Compound	Case	Functional	Remark	Fermi level position with respect to the valence band edge (EF − Ev) [eV]	Energy upshift ΔE of the fundamental absorption edge [eV]	Electron optical effective mass [m₀]	Plasma energy Ep without background dielectric screening [eV]
Zr-substituted In2O3 (Ia-3, 3.12% of In atoms replaced, dopant density 9.5×10²⁰ cm⁻³)	neutral impurity under periodic boundary conditions, site surrounded by 6 O, site-symmetry group 2, cell held at the undoped r2SCAN lattice, without spin-orbit coupling	LAK on r²SCAN geometries	the same calculation in HSE06 missed its lab check; another form is close in energy, and other methods may prefer it	3.147	1.246	0.402	1.81